crystal	space group	functional	density of states within about 0.2 eV of the Fermi level [states/eV per atom]	mean Fermi velocity [10⁵ m/s]
3R-tantalum(IV) sulfide	R3m, No. 160	MS2	0.773	2.597